Simulation summary

[r²SCAN+rVV10] SiHMe3 adsorbed on amorphous HfO2 with 6.7 OH per nm², adsorbed as the whole molecule, 0.84 per square nanometre (remark: one small patch, and a learned potential made the glass): shortest H(adsorbate)-Hf(surface) bond length = 2.23 angstrom, largest-magnitude change in Si-H bond length on adsorption (signed) = 0.011 angstrom